Calculated properties

SnSi₄C in Cm, monoclinic was studied in r²SCAN, where its formation energy from the elements equals 0.29 eV/atom.